First-principles data

crystal	space group	method	volume per atom [Å³ per atom]
Li2CuO5	Amm2, orthorhombic	PBE	10.0
Os3Pt	P6_3/mmc, hexagonal	r²SCAN	14.3
Cr2V3Se6	P312, trigonal	r²SCAN	18.9
CaNiF5	Immm	r2SCAN+U	13.8